{"formula": "BiSbSeTe₂", "sg": "Cm", "case": "biaxially strained by -2% in the (001) plane", "xc": "PBE+D3(BJ)", "remark": "doubtful: the gap is so narrow that the bands may be crossed or inverted", "calculated E_gap [eV]": 0.09}
{"formula": "NiCuF₄", "sg": "Cmmm", "case": "-3% uniaxial deformation along [100]", "xc": "DFT-PBE", "remark": "doubtful", "calculated E_gap [eV]": 0.00}